## Hf2Mn (space group P-3m1)
r²SCAN results
resistivity times mean free path along worst axis: 60.7 ×10⁻¹⁶ Ω m²

## Mg4Zr3 (space group I4/mmm, #139)
r²SCAN results
resistivity times mean free path along worst axis: 61.5 ×10⁻¹⁶ Ω m²
spin polarisation of current: -1 %